Calculated properties

formula, space group, system, functional, remark, result
clean Co(0001), -, "C atom (bonded to 2 H, C and Al; C-C 1.53 Å, C-Al 2.03 Å) of intact adsorbed AlEt3, coverage 1.19 per nm²", r2SCAN on r2SCAN+rVV10 geometries, "partly dissociated, with a bond stretched by over 18%; at best metastable, as a reacted form is lower", "ground-state QTAIM charge of C -0.65 e; final-state Bader charge of C, including the core-hole charge -1.30 e; Bader electrons gained by the adsorbate upon core-hole creation (overestimates the charge transfer) 0.59"
Pt_6 cluster on monolayer MoTe2, -, -, r2SCAN+rVV10, "this method missed its lab check; reactions weren't searched for, so a lower one may exist", relative energy of the surface-bond-cleaving geometry versus the lowest-lying intact geometry -2.50 eV
a-GaZnO (Ga:Zn = 1:2), -, "Ga atom (bonded to 4 O; 2.66 Å from the defect) at interstitial H (charge -1; as a hydroxyl; nearest metals Ga at 2.3 Å, Zn at 2.4 Å, Ga at 2.6 Å, Ga at 2.7 Å and Zn at 2.8 Å)", DFT (r2SCAN), "not checked against measurements; a learned potential made the glass; it may ionize in a larger cell; metals trap two of the electrons, and in HSE06 such forms are almost never as stable as charge +1; without the cell's charged background, about 0.2 eV higher per unit of positive charge; with the core hole its sign may differ", Ga 1s BE shift (initial state only) vs. mean Ga BE of the defect-free film 0.23 eV; initial-state Ga 1s core-level shift (CLS) from the same atom's binding energy in the pristine structure 0.19 eV
"rearranged form of fluorinated wurtzite ZnO(10-10), with F", -, "recoil ejection of F from the surface, kick along the outward normal to the F atom, which has 2 F-Zn bonds to the surface and is outermost, 1.34 nm² cell at 0 K", r2SCAN+rVV10 on r2SCAN geometries, not checked against measurements, energy to remove a neutral F atom to infinity without relaxation 5.59 eV
cubic carbon (C), Fd-3m, "O on an interstitial site at the 90° Lomer dislocation, Burgers vector 1/2⟨110⟩, line along ⟨110⟩, glide plane (001), core structure: 5/7 ring, one defect per 10.1 Å of line", DFT (r2SCAN), the crystal between the cell's cores is strongly sheared, "distance between O and its closest neighboring atom at the core, charge 0 1.33 angstrom; Löwdin charge on O at the dislocation core in charge state 0 -0.33 e; distance r from the core center, most stable site, charge state 0 0.8 angstrom; percentage excess in Voronoi volume, in the pristine core, at its preferred site in charge state 0 14.1 %"
"Si(100)-(2×1) with two H atoms per dimer, one at each end", -, "O atom (in C4H10O2Sb; bonded to C and Sb; one of 2 alike) of the adsorbed product of the step Si-H* + Sb(OEt)3 → Si-Sb(OEt)2* + EtOH, coverage 0.85 per nm²", r2SCAN ΔSCF on r2SCAN+rVV10 geometries, "not checked against measurements; the product may have lower forms; less sure, as electrons probably drifted into a level that the hole pulls down", core-level O 1s binding-energy shift (relative to O bonded to C and Sb in gaseous Sb(OEt)3) -1.28 eV; final-state (screening) part of the O 1s shift (relative to O bonded to C and Sb in gaseous Sb(OEt)3) -1.56 eV
ZnO (P63mc) with Hf on 6.25% of the Zn sites (2.6×10²¹ cm⁻³), -, "periodic array of neutral dopants, at the undoped r2SCAN lattice, site symmetry 3m, no spin-orbit coupling", LAK on r2SCAN geometries, "not checked against measurements; another form is close in energy, and other methods may prefer it; the Fermi level is uncertain", height of the Fermi level above the conduction band bottom 2.192 eV
rhombohedral BaTiO3, R3m, Sb on Ti's site, hybrid DFT (HSE06), the host's gap is unsure; this method missed its lab check, (0/+1) charge transition level above the VBM 3.49 eV; (0/+1) charge transition level below the CBM 0.66 eV
ferroelectric orthorhombic hafnia, -, "Ti_Hf, charge -1, spin 1/2, about C1 symmetry, nucleus: O with 1 Ti at 2.03 Å and 2 Hf at 2.10 Å, 2.03 Å from the atom with the most spin", PBEsol on HSE06 geometries, the electron may be partly the host's own, ¹⁷O isotropic hyperfine coupling constant 4.72 MHz; ¹⁷O anisotropic hfi parameter (A∥ − a)/2 -1.33 MHz; ¹⁷O quadrupolar coupling constant CQ 1.65 MHz; Voronoi spin population of the atom 0.013 electrons
clean Ag(111), -, "ordered monolayer of the carboxylic acid C7HF5O2 (R-COOH → RCOO* + ½ H2, R = pentafluorophenyl), 2.78 molecules per nm², 1 per cell", optB88-vdW on rev-vdW-DF2 geometries, not checked against measurements; noisy by about 0.05 eV, substrate work function before coating 4.79 eV
reaction MoOCl4(g) + 4/3 Al(CH3)3(g) → Mo(s) + 4/3 AlCl3(g) + CO(g) + 3/2 H2(g) + 3 CH3(g), -, -, optB88-vdW//rev-vdW-DF2, "this method missed its lab check, putting depositions too far uphill", "electronic energy change of the reaction, ΔE 4.21 eV; ΔG_rxn (200 °C, each gas at 1 bar) 0.87 eV; ΔG_rxn (300 °C, each gas at 1 bar) 0.29 eV; ΔG_rxn (400 °C, each gas at 1 bar) -0.29 eV"
SiF4 adsorbed on bare Ta(110), -, "coverage 0.81 per nm², reacted: split into SiF3 (on Ta) and F (on Ta), 1 Si-F bond opened", vdW-DF2, the same calculation in r2SCAN+rVV10 missed its lab check; other products may be lower, reactive adsorption energy from the gas (negative if exothermic) -1.47 eV
"amorphous multicomponent oxide with In, Ga and Zn cations in a mole ratio of 3:1:1", -, "O atom (neighbours In at 1.99 Å (which has 4 O), In at 2.12 Å (5 O), In at 2.13 Å (6 O)), defect-free, quenched sample 6, 1 eV broadening, energy scale calibrated to ZnO's measured peak", LAK with a full core hole on r2SCAN geometries, not checked against measurements; a learned potential made the glass, "O K-edge absorption cross section at the 1st of 3 peaks 0.91 Mb; X-ray absorption cross-section σ at the 2nd of 3 O K-edge peaks 0.76 Mb; O K-edge XAS peak height (absolute cross section, 3rd of 3 peaks) 0.44 Mb"
a-InGaO (In:Ga = 1:5), -, "O atom (bonded to 3 Ga at 1.84 to 2.08 Å) (the higher in coupling of 2 such), defect-free, quenched sample 8", r2SCAN with semicore states, such values missed their lab check; a learned potential made the glass, NQCC C_Q for ¹⁷O 5.10 MHz
cubic ruthenium (Ru), Fm-3m, "under a constant hydrostatic pressure of 8 GPa, in tension along [100], other stresses relaxed, stress and strain counted from the hydrostatic state", DFT (r2SCAN), not checked against measurements; in r2SCAN an instability sets in before the peak, ideal tensile strength (first maximum of the true stress) 54.3 GPa; engineering strain at the peak of the tensile stress–strain curve 25 %
amorphous In-Zn oxide (In:Zn = 5:1), -, "In atom (bonded to 5 O; 3.78 Å from the defect) at interstitial H (charge +1; as a hydroxyl; nearest metals Zn at 2.3 Å, In at 2.4 Å, In at 2.4 Å, In at 2.6 Å and In at 3.7 Å)", DFT (r2SCAN), "not checked against measurements; a learned potential made the glass; without the cell's charged background, about 0.2 eV higher per unit of positive charge; with the core hole its sign may differ", In 1s BE shift (initial state only) vs. mean In BE of the defect-free film 0.18 eV; initial-state In 1s core-level shift (CLS) from the same atom's binding energy in the pristine structure 0.15 eV
diamond-cubic germanium, Fd-3m, "Co_Ge, neutral, 1 unpaired electron, 1e20 defects/cm³", r2SCAN + T-matrix and Boltzmann transport, this method missed its lab check; leaves out scattering by the defect's spin or reorientation, mean defect-induced phonon scattering rate at 0.5 THz 0.14 ns⁻¹; mean defect-induced phonon scattering rate at 1 THz 2.9 ns⁻¹; mean defect-induced phonon scattering rate at 1.5 THz 36 ns⁻¹; mean defect-induced phonon scattering rate at 2 THz 63 ns⁻¹; mean defect-induced phonon scattering rate at 3 THz 56 ns⁻¹; mean defect-induced phonon scattering rate at 4 THz 16 ns⁻¹
"hydroxylated hexagonal La2O3(0001), with 10.0 OH per nm²", -, "surface O atom (bonded to 2 La, and to Hf of the adsorbate; 0.2 Å below the adsorbate-free surface's top heavy atom) beside the adsorbed product of the step O-H* + Hf(NEtMe)4 → O-Hf(NEtMe)3* + HNEtMe, coverage 0.83 per nm²", HSE06 ΔSCF on r2SCAN+rVV10 geometries, "its lab check passed, but had no case like this; one of several forms of this termination; the surface is metastable, as it has a lower form; the product may have lower forms; a little less sure, as it converged slowly", binding energy Eb of the oxygen 1s level with respect to the vacuum level of the surface without adsorbates (calibrated to one measured line) 532.66 eV
"GaN(10-10) with one NH2 on each top Ga and one H on each top N, after 2.0 NH2 per nm² are replaced by F", -, "reaction NH2(surface) + 1/2 F2(g) → F(surface) + 1/2 N2(g) + H2(g), 0.99 nm² cell", r2SCAN+rVV10, not checked against measurements, "integral reaction energy at this coverage, averaged from zero coverage -2.79 eV"
"Si0.5Ge0.5(100) slab with one Si-bound OH and one Ge-bound H per dimer, alternating between the two sides of the row", -, "Si atom (in Cl3Si; bonded to 3 Cl, and to O of the surface) of reacted SiHCl3 (split into Cl3HOSi (with OH from the slab, with no bond to the surface) and H (on Si)), coverage 0.82 per nm²", r2SCAN+rVV10, one random arrangement of the alloy; other products may be lower, length of the shortest silicon–chlorine bond 2.03 angstrom; length of the longest silicon–chlorine bond 2.04 angstrom; interatomic distance of the Si-O bond (adsorbate to substrate) 1.60 angstrom; vertical distance above the highest heavy atom of the adsorbate-free surface 1.8 angstrom
α-cristobalite SiO2(101) with 4.9 single silanols per nm², -, "band of the bend of OH bonded to Hf and Si (one mode per cell) at the reacting site after the step B-O-H* + HfCl4 → B-O-HfCl3* + HCl (earlier: BCl3 binds at O-H and loses Cl as HCl, then H2O replaces the grafted group's Cl with OH, releasing HCl (twice)), 1.6 nm² cell", rev-vdW-DF2, such values missed their lab check in r2SCAN+rVV10; the product may have lower forms, harmonic normal-mode frequency 997 1/cm
one adsorbed B atom on the bare (100) surface of TaC, -, -, r2SCAN+rVV10, this method missed its lab check on barriers, lowest-barrier direction's hop activation energy 0.350 eV
ZnO (P63mc) at a doping level of 2.6×10²¹ cm⁻³ (6.25% substitution of Zn by Mo), -, "periodic array of neutral dopants, at the undoped r2SCAN lattice, site symmetry m, no spin-orbit coupling", HSE06 on r2SCAN geometries, "not checked against measurements; another form is close in energy, and other methods may prefer it", "EF relative to the CB edge (undoped host, rigid bands, equal number of added electrons) 1.760 eV; rigid-band DOS at EF of the host at the same n-type carrier concentration 3.1e+21 per eV per cm³"
orthorhombic SnAg3, Pmmn, "(001) surface, D0a structure, axes b < c < a, 15.6 Å slab, relaxed in the 1×1 cell, cut between atomic planes 1.75 Å apart, with Ag and Sn outermost on both sides, for the Ag atom 0.22 Å below the outermost atom", DFT (r2SCAN), -, vertical shift from the bulk lattice site (positive towards the vacuum) -0.12 angstrom; lateral atomic relaxation from the bulk-truncated position 0.00 angstrom; QTAIM atomic charge -0.01 e; minimum Ag-Ag distance 2.852 angstrom